First-principles data

crystal	symmetry	system	theory	remark	work function [eV]
Sc$_2$ZrGa$_2$ intermetallic	P4/mbm	(100) slab, film thickness 11.4 Å	r2SCAN meta-GGA	-	3.6
Sc$_3$In$_2$Se$_6$ (scandium indium selenide)	-	film, in (010) orientation,, film thickness ~12 Å, plane indexed on the ordered lattice	r2SCAN meta-GGA	-	5.0
Fe2CoPd3	P4/mmm	(110) surface, 7.5 Å film	v2-sregTM	-	4.6
BaSn$_3$ intermetallic	-	film, in (0001) orientation,, roughly 8 Å in thickness, outermost Sn sites occupied by Pb	DFT-LDA	doubtful	3.5
TiPtSi$_2$ (titanium platinum silicide)	Pmn2$_1$	(100) slab, film thickness 4.0 Å	HSE06 hybrid DFT	doubtful	4.7
Ti3Ir2CuGaAl2	Amm2	(010) surface, 12.4 Å film	r2SCAN meta-GGA	-	4.4
Zr$_2$Al$_3$ intermetallic	Fdd2	(100) slab, film thickness 4.8 Å	N12	-	3.6
Nb$_2$W$_3$Mo$_4$ intermetallic	P$\bar{3}$m1	(0001) slab, film thickness 16.6 Å	HSE06 hybrid DFT	-	4.1
Hf$_5$NbRh$_4$ intermetallic	P4/mmm	(110) slab, film thickness 9.3 Å	HSE06 hybrid DFT	-	4.1
PdZrWSe$_6$ (palladium zirconium tungsten selenide)	-	selenium-site arsenic (As$_\text{Se}$) (site 4 of 6) in a sheet, substitution level 1/18	DFT-LDA	doubtful	5.6
NiV$_2$S$_4$ (nickel vanadium sulfide)	C2/m	(010) slab, film thickness 6.3 Å	DFT-LDA	-	5.3
Ta$_4$Mo$_3$ intermetallic	C2/m	(100) slab, film thickness 15.2 Å	r²SCAN+rVV10	-	4.2
MgSc2Ir	-	(110) film, about 9 Å thick (on the ordered crystal's own axes), with Rh for the outermost Ir	r2SCAN meta-GGA	-	3.6
La$_5$As$_4$Bi(110)	I4/mmm	film thickness 12.4 Å	GGA-PBEsol	-	3.8
Sr$_2$Ir intermetallic	-	film, in (110) orientation,, roughly 8 Å in thickness, outermost Ir sites occupied by Pt	HISS	-	2.7
Mg2LaSnGe	-	(100) film, about 9 Å thick, with In for the outermost Mg	HSE06 hybrid DFT	-	3.8